| Formula | Symmetry | Case | Functional | Remark | Result |
|---|---|---|---|---|---|
| HfMo$_{5}$ | P4/mmm | - | BEEF-vdW | - | density of states N(E) averaged over approximately E$_{F}$ ± 0.2 eV 0.556 states/eV per atom |
| As$_{2}$ScTi$_{2}$Zr | I4mm | lattice parameters set to ScZrTi$_{2}$Sb$_{2}$ values | r2SCAN | - | density of states N(E) averaged over approximately E$_{F}$ ± 0.2 eV 0.800 states/eV per atom |
| Cu$_{2}$PtRh | Fm$\bar{3}$m | - | r2SCAN | - | density of states N(E) averaged over approximately E$_{F}$ ± 0.2 eV 1.129 states/eV per atom; average v$_{F}$ 2.619 10⁵ m/s; degree of spin polarisation around E$_{F}$ -72.76 %; highest spin moment of any atom 0.886 μ_B |
| Zr3Cu2 | I4/mmm | at 4 GPa | HSEsol | - | density of states N(E) averaged over approximately E$_{F}$ ± 0.2 eV 0.572 states/eV per atom |
| C$_{4}$Mn$_{2}$MoSi | P3m1 | - | PBEsol | - | density of states N(E) averaged over approximately E$_{F}$ ± 0.2 eV 0.478 states/eV per atom; degree of spin polarisation around E$_{F}$ 0.22 %; Hill shear modulus 58.57 GPa; Young's modulus E in the Hill approximation 160.6 GPa; elastic stiffness constant C$_{11}$ 299.8 GPa; elastic stiffness constant C$_{12}$ 133.3 GPa |
| Ru$_{2}$Si$_{3}$ | P6$_{3}$/mmc | - | AM05 | - | density of states N(E) averaged over approximately E$_{F}$ ± 0.2 eV 0.525 states/eV per atom |
| Ge3S4Te2 | P-3m1 | on the lattice of Hf3S4Te2 | r2SCAN+rVV10 | - | density of states N(E) averaged over approximately E$_{F}$ ± 0.2 eV 0.378 states/eV per atom |
| Au$_{6}$CaPd | I4/mmm | - | r2SCAN | - | density of states N(E) averaged over approximately E$_{F}$ ± 0.2 eV 0.246 states/eV per atom |
| HfIrCu | Cmcm | -0.8% biaxial strain in the (010) plane | PBEsol | - | density of states N(E) averaged over approximately E$_{F}$ ± 0.2 eV 0.561 states/eV per atom; elastic strain energy 1.878 meV/atom; average of the two in-plane principal stresses (tension taken as positive) -2.431 GPa |
| SiTa$_{2}$ | I4/mcm | - | PBEsol | - | density of states N(E) averaged over approximately E$_{F}$ ± 0.2 eV 0.558 states/eV per atom |
| AuCo$_{2}$Fe$_{2}$Ti | Imm2 | - | rev-vdW-DF2 | doubtful | density of states N(E) averaged over approximately E$_{F}$ ± 0.2 eV 0.804 states/eV per atom; degree of spin polarisation around E$_{F}$ -42.40 %; highest spin moment of any atom 2.264 μ_B |
| Bi$_{3}$Ga$_{3}$InP | Pmm2 | lattice parameters set to InGa$_{3}$PSb$_{3}$ values | SCAN | - | density of states N(E) averaged over approximately E$_{F}$ ± 0.2 eV 0.110 states/eV per atom |
| CaSbY | P4/nmm | - | HSE06 | - | density of states N(E) averaged over approximately E$_{F}$ ± 0.2 eV 0.249 states/eV per atom |
| TaCu5 | P4/mmm | - | LDA | - | density of states N(E) averaged over approximately E$_{F}$ ± 0.2 eV 0.492 states/eV per atom |
| NbRh$_{7}$ | Fm$\bar{3}$m | - | PBEsol | - | density of states N(E) averaged over approximately E$_{F}$ ± 0.2 eV 0.980 states/eV per atom; Hill shear modulus 161.7 GPa; Young's modulus E in the Hill approximation 408.2 GPa; elastic stiffness constant C$_{11}$ 444.2 GPa; elastic stiffness constant C$_{12}$ 207.9 GPa; elastic stiffness constant C$_{44}$ 199.4 GPa |
| AsB$_{3}$N$_{2}$ | P3m1 | pressurized to 2 GPa | LAK | - | density of states N(E) averaged over approximately E$_{F}$ ± 0.2 eV 0.053 states/eV per atom |
| PTa | R3m | - | rSCAN | - | density of states N(E) averaged over approximately E$_{F}$ ± 0.2 eV 0.468 states/eV per atom; average v$_{F}$ 3.968 10⁵ m/s |
| HfNi$_{2}$Si$_{2}$ | I4/mmm | - | LDA | - | density of states N(E) averaged over approximately E$_{F}$ ± 0.2 eV 0.508 states/eV per atom |
| W2GaC | P63/mmc | at 6 GPa | revTPSS | - | density of states N(E) averaged over approximately E$_{F}$ ± 0.2 eV 0.545 states/eV per atom |
| GaMg$_{2}$PtSr | I4mm | - | M06-SX | - | density of states N(E) averaged over approximately E$_{F}$ ± 0.2 eV 0.391 states/eV per atom |
| MgSiZr$_{2}$ | P4/mmm | - | WC | - | density of states N(E) averaged over approximately E$_{F}$ ± 0.2 eV 0.888 states/eV per atom; average v$_{F}$ 3.587 10⁵ m/s |
| CaSr$_{2}$Zn$_{3}$ | P4/mmm | - | OFR2 | - | density of states N(E) averaged over approximately E$_{F}$ ± 0.2 eV 0.732 states/eV per atom |
| AuTaTi$_{2}$ | Ama2 | - | vdW-DF-cx | doubtful: the average over energy may be far from the value at the Fermi level itself, and can even change the other way | density of states N(E) averaged over approximately E$_{F}$ ± 0.2 eV 0.709 states/eV per atom |
| Cd$_{2}$ZnZr$_{2}$ | I4/mmm | - | r2SCAN+rVV10 | - | density of states N(E) averaged over approximately E$_{F}$ ± 0.2 eV 0.670 states/eV per atom |
| RuTaW$_{4}$ | Cmm2 | - | r2SCAN | - | density of states N(E) averaged over approximately E$_{F}$ ± 0.2 eV 0.779 states/eV per atom; free-carrier plasma energy averaged over all directions 5.054 eV; product of resistivity and electron mean free path, averaged over directions 10.57 10⁻¹⁶ Ω m² |
| BaMgSn | P4/nmm | - | r2SCAN | - | density of states N(E) averaged over approximately E$_{F}$ ± 0.2 eV 0.098 states/eV per atom |
| AlO$_{2}$STi$_{4}$ | P$\bar{6}$m2 | - | WC | - | density of states N(E) averaged over approximately E$_{F}$ ± 0.2 eV 0.661 states/eV per atom |
| CsCl-type RuSi | Pm$\bar{3}$m | [110]–[001] shear strain: +3.38% | r2SCAN | - | density of states N(E) averaged over approximately E$_{F}$ ± 0.2 eV 0.097 states/eV per atom; elastic strain energy 3.870 meV/atom; stress in shear 3.050 GPa |
| MgSnTe | F$\bar{4}$3m | - | LDA | - | density of states N(E) averaged over approximately E$_{F}$ ± 0.2 eV 0.481 states/eV per atom; average v$_{F}$ 4.997 10⁵ m/s |
| Ag$_{2}$Ge$_{2}$ScY | P3m1 | - | HSE06 | - | density of states N(E) averaged over approximately E$_{F}$ ± 0.2 eV 0.110 states/eV per atom; Hill shear modulus 51.21 GPa; Young's modulus E in the Hill approximation 129.2 GPa; elastic stiffness constant C$_{11}$ 173.0 GPa; elastic stiffness constant C$_{12}$ 85.06 GPa; elastic stiffness constant C$_{13}$ 44.65 GPa |
| Nb2Mo2CN3 | P3m1 | - | optB88-vdW | - | density of states N(E) averaged over approximately E$_{F}$ ± 0.2 eV 0.271 states/eV per atom |
| Hf3VC2Si2 | P3m1 | - | r2SCAN | - | density of states N(E) averaged over approximately E$_{F}$ ± 0.2 eV 0.355 states/eV per atom; degree of spin polarisation around E$_{F}$ 5.13 %; highest spin moment of any atom 0.657 μ_B |